DFT results

1. pristine Ru(0001), reaction Cu(hfac)2 → Cu(hfac)* + hfac* (Cu(hfac)2 = bis(hexafluoroacetylacetonato)copper) at a full inhibitor layer of aniline (bound by aniline → C6H6N* + ½ H2; 1.9 per nm²), less one molecule per cell,, slab cell with a surface area of 1.57 nm²: optB88-vdW//r²SCAN+rVV10 (remark: not checked against measurements; from a constrained structure, not a true saddle) apparent barrier (transition state vs. separated reactants) -3.79 eV, inhibitor-induced shift in transition-state energy (inhibited minus uninhibited surface, each at its best site) 0.04 eV
2. wurtzite CoO(0001) with 5.7 bridging OH per nm² (a model of cobalt's native oxide), reaction O-H* + Ru(tmm)(CO)3 → O-Ru(CO)3(tmm·H)* (Ru(tmm)(CO)3 = tricarbonyl(trimethylenemethane)ruthenium) at a full inhibitor layer of butylphosphonic acid (bound by BuPO3H2 → PC4H10O3* + H*; 2.8 per nm²), less one molecule per cell,, 1.40 nm² cell, gas at 10 Pa: transition-state theory on r²SCAN+rVV10 (remark: not checked against measurements; the reference layer relaxed to a lower form; with estimated vibrations) Arrhenius activation energy Ea with the adsorbed state as initial state, T = 250 °C 1.49 eV, log₁₀ of the Arrhenius prefactor for the surface reaction starting from the adsorbed state, in s⁻¹, at 250 °C 12.9, decadic logarithm of the rate coefficient in s⁻¹ for reaction out of the adsorbed state at 250 °C -1.4, base-10 logarithm of the reverse rate coefficient in s⁻¹ at 250 °C 1.7, log10 of the forward rate per site in s⁻¹ at 250 °C, ignoring the reverse reaction -6.5
3. clean (100) surface of TiN, reaction [C6H5N]H* + InCp → [C6H5N]In* + CpH (InCp = (cyclopentadienyl)indium) at a full inhibitor layer of aniline (bound by aniline → C6H6N* + ½ H2; 4.5 per nm²), less one molecule per cell,, lateral cell area 1.78 nm², under 10 Pa of gas: transition-state theory on rev-vdW-DF2//r²SCAN+rVV10 (remark: not checked against measurements; its electronic state is in doubt; with estimated vibrations) base-10 logarithm of the per-site net rate in s⁻¹ at 150 °C, assuming no competing reactions -12.2, base-10 logarithm of the per-site net rate in s⁻¹ at 250 °C, assuming no competing reactions -9.8, base-10 logarithm of the per-site net rate in s⁻¹ at 350 °C, assuming no competing reactions -8.1
4. amorphous Si3N4 with 4.3 NH2 and 4.3 NH per nm², reaction N-H* + Ru(acac)2(CO)2 → N-Ru(acac)(CO)2* + Hacac (Ru(acac)2(CO)2 = bis(acetylacetonato)dicarbonylruthenium), 2.33 nm² cell, gas at 10 Pa: transition-state theory on r²SCAN+rVV10 (remark: this method missed its lab check on sticking probabilities; its edge-sharing tetrahedra may be unusually reactive; one patch of a glass that a learned potential made; the saddle may be that of another motion; the slab has a lower form) Arrhenius activation energy Ea with the adsorbed state as initial state, T = 250 °C 1.39 eV, log₁₀ of the Arrhenius prefactor for the surface reaction starting from the adsorbed state, in s⁻¹, at 250 °C 12.5, decadic logarithm of the rate coefficient in s⁻¹ for reaction out of the adsorbed state at 250 °C -0.9, base-10 logarithm of the reverse rate coefficient in s⁻¹ at 250 °C 10.4, decadic logarithm of the reaction probability per incident molecule at 250 °C -12.2
5. bare Cu(111), reaction HfCl4 → HfCl3* + Cl* at a full inhibitor layer of 1,2-ethanedithiol (bound by ethanedithiol → C2H5S2* + ½ H2; 6.1 per nm²), less one molecule per cell,, 1.48 nm² cell, gas at 10 Pa: transition-state theory on r²SCAN+rVV10 (remark: not checked against measurements; a surface atom is drawn up, over an unknown barrier; an unconfirmed saddle; the product can fall back, so it assumes a further step that takes 1 s; the reference layer relaxed to a lower form; with estimated vibrations) base-10 logarithm of the per-site net rate in s⁻¹ at 150 °C, assuming no competing reactions -23.0, base-10 logarithm of the per-site net rate in s⁻¹ at 250 °C, assuming no competing reactions -19.7, base-10 logarithm of the per-site net rate in s⁻¹ at 350 °C, assuming no competing reactions -18.5
6. amorphous HfO2 with 6.7 OH per nm², reaction C11H19O2* + H2O → Hthd + OH* at a full inhibitor layer of 2,2,6,6-tetramethyl-3,5-heptanedione (enol) (bound by Hthd + OH* → C11H19O2* + H2O; 1.7 per nm²), 1.19 nm² cell: rev-vdW-DF2//r²SCAN+rVV10 (remark: r2SCAN+rVV10 missed its lab check on layers' densities and losses; crowded by its periodic images; one patch of a glass that a learned potential made) ETS − EIS, with the adsorbed state as initial state (IS) 1.82 eV, apparent barrier (transition state vs. separated reactants) 0.81 eV
7. a-SiO2 with a surface OH coverage of 4.1 per nm², reaction O-[C3H9Si]* + Al(iBu)3 → O-Al(iBu)2* + [C3H9Si]iBu (Al(iBu)3 = triisobutylaluminium) at a full inhibitor layer of (dimethylamino)trimethylsilane (bound by SiMe3(NMe2) + H* → SiC3H9* + C2H7N; 2.8 per nm²), less one molecule per cell,, lateral cell area 1.45 nm², under 10 Pa of gas: transition-state theory on ωB97M-V//r²SCAN+rVV10 (remark: not checked against measurements; includes a rearrangement of the surface; one patch of a glass that a learned potential made; the slab has a lower form; with estimated vibrations) base-10 logarithm of the per-site net rate in s⁻¹ at 150 °C, assuming no competing reactions -19.7, base-10 logarithm of the per-site net rate in s⁻¹ at 250 °C, assuming no competing reactions -16.6, base-10 logarithm of the per-site net rate in s⁻¹ at 350 °C, assuming no competing reactions -14.6
8. pristine W(110), reaction Si(OH)(OtBu)3 → Si(OH)(OtBu)2* + OtBu* (Si(OH)(OtBu)3 = tris(tert-butoxy)(hydroxy)silane) at a full inhibitor layer of aniline (bound by aniline → C6H6N* + ½ H2; 2.7 per nm²), slab cell with a surface area of 1.48 nm²: r²SCAN+rVV10 (remark: not checked against measurements; from a constrained structure, not a true saddle) apparent barrier (transition state vs. separated reactants) 5.28 eV, ETS − EIS, with the adsorbed state as initial state (IS) 6.41 eV, inhibitor-induced shift in transition-state energy (inhibited minus uninhibited surface, each at its best site) 7.15 eV
9. a-Al2O3 with a surface OH coverage of 7.2 per nm², diethylzinc adsorbed on a full inhibitor layer of aniline (bound by aniline + OH* → C6H6N* + H2O; 4.5 per nm²), lateral cell area 1.11 nm², under 10 Pa of gas: transition-state theory on optB88-vdW//r²SCAN+rVV10 (remark: not checked against measurements; one patch of a glass that a learned potential made; the slab has a lower form; with estimated vibrations) log10 of the equilibrium site occupancy (fraction of sites) by the intact molecule at 250 °C, neglecting reactions -8.1
10. bare cubic TaN(100), distorted, reaction aniline → C6H6N* + H* (by C-H scission, on the surface's metal atoms), slab cell with a surface area of 1.54 nm²: rev-vdW-DF2//r²SCAN+rVV10 (remark: not checked against measurements; a structure isn't fully relaxed; its electronic state is in doubt; the ideal slab's distortion is peculiar to this cell) E(adsorbed products) − E(separated reactants), with the surface annealed -2.14 eV
11. H-terminated Si(100)-(2×1), one H per surface dimer atom, reaction Ru(acac)2(CO)2 → RuC12H14O6* (in which the surface's Si-Si bond parts; Ru(acac)2(CO)2 = bis(acetylacetonato)dicarbonylruthenium), slab cell with a surface area of 2.36 nm²: HSE06-D3(BJ)//r²SCAN+rVV10 (remark: r2SCAN+rVV10 missed its lab check on barriers) ETS − EIS, with the adsorbed state as initial state (IS) 2.43 eV, apparent barrier (transition state vs. separated reactants) 1.72 eV
12. pristine Co(0001), reaction C4H9S* + H2 → BuSH + H* at a full inhibitor layer of butanethiol (bound by BuSH → C4H9S* + ½ H2; 6.1 per nm²), lateral cell area 1.47 nm², under 10 Pa of gas: transition-state theory on optB88-vdW//r²SCAN+rVV10 (remark: r2SCAN+rVV10 missed its lab check on layers' densities and losses) kB T² d ln k_des/dT for the gaseous product at 250 °C 1.20 eV, log10 k in s⁻¹ for the product desorption step at 250 °C 7.2
13. hydroxylated monoclinic ZrO2(-111), with 4.5 bridging OH per nm², carrying the product of O-H* + MoCp2H2 → O-MoH2(C5H5)* + CpH, reaction MoH2(C5H5)* + H2 → MoH3* + CpH, slab cell with a surface area of 1.33 nm²: HSE06-D3(BJ)//r²SCAN+rVV10 (remark: not checked against measurements; its electronic state is in doubt) ΔEr for non-interacting reactants going to non-interacting products 1.72 eV, energy required to desorb the gaseous product 1.59 eV
14. W native oxide, modeled as a-WO3 with 4.1 OH/nm², reaction O-H* + Hf(NMe2)4 → O-Hf(NMe2)3* + HNMe2 (Hf(NMe2)4 = tetrakis(dimethylamido)hafnium) at a full inhibitor layer of 3-hexyne (bound by hexyne + H* → C6H11*; 2.7 per nm²), slab cell with a surface area of 1.46 nm²: r²SCAN+rVV10 (remark: not checked against measurements; a surface atom is drawn up, over an unknown barrier; may be too low, as electrons probably enter the slab's coarsely sampled conduction band; one patch of a glass that a learned potential made) reaction energy to the adsorbed products, relative to the separated reactants 0.79 eV, ΔEr for non-interacting reactants going to non-interacting products 0.19 eV
15. amorphous MoO3 with 4.1 OH per nm² (a model of molybdenum's native oxide), carrying the product of Ru(dmbd)(CO)3 → Ru(dmbd)(CO)2* + CO, reaction Ru(dmbd)(CO)2* + H2 → RuH(CO)2(dmbd·H)*, slab cell with a surface area of 1.46 nm²: r²SCAN+rVV10 (remark: not checked against measurements; from a constrained structure, not a true saddle; its electronic state is in doubt; one patch of a glass that a learned potential made; the precursor's own reaction is doubtful) ETS − EIS, with the adsorbed state as initial state (IS) 0.76 eV, apparent barrier (transition state vs. separated reactants) 0.62 eV